Simulation summary

Within HSE06 ΔSCF on r²SCAN geometries, a Ga atom (neighbours O at 1.87, 1.88, 1.91, 1.92 and 2.03 Å; nearest metal Ga at 2.81 Å) in amorphous Ga-Zn oxide (Ga:Zn = 5:1) (defect-free, quenched sample 4) (remark: not checked against measurements; a learned potential made the glass) is found to have a core-level Ga 2p binding-energy shift (relative to its element's mean in the defect-free film) of -0.29 eV. A Ga atom (with a share of the trapped electrons; neighbours O at 1.89, 1.90 and 1.90 Å; nearest metal Ga at 2.45 Å; 1.54 Å from the defect) at an O vacancy holding one H (charge -1; as H on metal; the missing O was bonded to 3 Ga; nearest metals Ga at 1.5 Å, Ga at 1.7 Å, Ga at 2.0 Å, Ga at 3.1 Å and Ga at 3.3 Å) in amorphous Ga2O3 (a-Ga2O3) was studied in HSE06 ΔSCF on r²SCAN geometries (remark: not checked against measurements; a learned potential made the glass; metals trap two of the electrons; without the cell's charged background, about 0.2 eV higher per unit of positive charge), where its core-level Ga 2p binding-energy shift (relative to its element's mean in the defect-free film) equals -0.81 eV. Within r²SCAN ΔSCF, a Ga atom (neighbours O at 1.82, 1.83, 1.84 and 1.97 Å; nearest metal Ga at 3.07 Å; 2.31 Å from the defect) at interstitial H (charge +1; as a hydroxyl; nearest metals Ga at 2.3 Å, In at 2.6 Å, In at 2.6 Å, Ga at 2.7 Å and Ga at 2.7 Å) in non-crystalline In-Ga oxide of metal composition In:Ga = 1:2 (remark: not checked against measurements; a learned potential made the glass; without the cell's charged background, about 0.2 eV higher per unit of positive charge) is found to have a core-level Ga 2p binding-energy shift (relative to its element's mean in the defect-free film) of 0.13 eV. A Ga atom (with a share of the trapped electrons; neighbours O at 1.88, 1.91 and 1.92 Å; nearest metal Zn at 2.56 Å; 1.56 Å from the defect) at an O vacancy (charge 0; the missing O was bonded to 1 Ga and 3 Zn; nearest metals Zn at 1.4 Å, Ga at 1.6 Å, Zn at 2.4 Å, Zn at 2.6 Å and Zn at 3.3 Å) in In-Ga-Zn oxide (amorphous, 1:3:6 metal atomic ratio) was studied in LAK ΔSCF on r²SCAN geometries (remark: not checked against measurements; a learned potential made the glass; includes a lasting rearrangement of the glass), where its core-level Ga 2p binding-energy shift (relative to its element's mean in the defect-free film) equals -0.78 eV. Within HSE06 ΔSCF on r²SCAN geometries, a Ga atom (neighbours O at 1.82, 1.86 and 1.93 Å; H at 1.55 Å; nearest metal Ga at 3.20 Å; 1.55 Å from the defect) at an O vacancy with one H 3.9 Å away (charge -1; as H on metal; the missing O was bonded to 2 Ga and 1 Zn; the metals nearest to the vacant site are Zn at 1.2 Å, Ga at 1.8 Å, Ga at 2.2 Å, Zn at 3.1 Å and Zn at 3.6 Å) in In-Ga-Zn oxide (amorphous, 1:3:2 metal atomic ratio) (remark: not checked against measurements; a learned potential made the glass; metals trap two of the electrons, and in HSE06 such forms are almost never as stable as charge +1; includes a lasting rearrangement of the glass; without the cell's charged background, about 0.2 eV higher per unit of positive charge) is found to have a core-level Ga 2p binding-energy shift (relative to its element's mean in the defect-free film) of -0.43 eV. Within HSE06 ΔSCF, a Ga atom (bonded to 1 H at 1.54 Å and 3 N at 1.96 to 2.01 Å; bonded to the added H; 0.6 Å into the GaN from the interface at the Ga face (0001) of GaN) at an O vacancy with added H (charge -1; 0.9 Å into the amorphous SiO2 from the interface at the Ga face (0001) of GaN) in a stack of SiO2 on polar-face GaN (remark: atoms' shifts narrowly missed their lab check; one small model of the interface; atoms move off their sites) is found to have a core-level Ga 2p binding-energy shift (relative to the same atom without the defect) of -1.70 eV. A Ga atom (with a share of the trapped electrons; neighbours O at 1.88, 1.93, 2.01 and 2.31 Å; nearest metal Ga at 2.45 Å; 2.81 Å from the defect) at an O vacancy holding one H (charge -1; as H on metal; the missing O was bonded to 2 In and 2 Ga; nearest metals Ga at 2.3 Å, In at 2.3 Å, Ga at 2.5 Å, In at 2.7 Å and Ga at 2.8 Å) in amorphous In-Ga oxide (In:Ga = 1:1) was studied in r²SCAN ΔSCF (remark: not checked against measurements; a learned potential made the glass; it may ionize in a larger cell; metals trap two of the electrons, and in HSE06 such forms are almost never as stable as charge +1; without the cell's charged background, about 0.2 eV higher per unit of positive charge), where its core-level Ga 2p binding-energy shift (relative to its element's mean in the defect-free film) equals -1.23 eV. A Ga atom (with a share of the trapped electrons; neighbours O at 1.91, 1.98 and 2.02 Å; nearest metal Ga at 2.65 Å; 1.55 Å from the defect) at an O vacancy holding one H (charge -1; as H on metal; the missing O was bonded to 2 Ga and 1 Zn; nearest metals Ga at 1.5 Å, Ga at 1.5 Å, Zn at 2.1 Å, Zn at 3.5 Å and Zn at 3.6 Å) in amorphous In-Ga-Zn oxide (In:Ga:Zn = 1:4:1) was studied in r²SCAN ΔSCF (remark: not checked against measurements; a learned potential made the glass; metals trap two of the electrons, and in HSE06 such forms are almost never as stable as charge +1; without the cell's charged background, about 0.2 eV higher per unit of positive charge), where its core-level Ga 2p binding-energy shift (relative to its element's mean in the defect-free film) equals -0.54 eV.